According to HSE06 ΔSCF on r²SCAN geometries, an O atom (neighbours Ga at 1.81 Å (which has 4 O), In at 2.05 Å (5 O), In at 2.13 Å (6 O)) in a-InGaZnO4 obtained at a quenching rate of 3 K ps⁻¹ (defect-free, melt-quenched sample 7) (remark: not checked against measurements; a learned potential made the glass) has an oxygen 1s core-level binding energy minus its mean value in the film without defects of 0.02 eV.